Calculated properties

compound; symmetry; functional; centre of the most intense infrared absorption band [cm⁻¹]; maximum IR mode intensity [km/mol]; summed IR intensity ΣI_IR [km/mol]; max. polar LO freq. [cm⁻¹]
Ag1 Al1 F6 Zn1; #163; r²SCAN; 575; 750; 2281; 657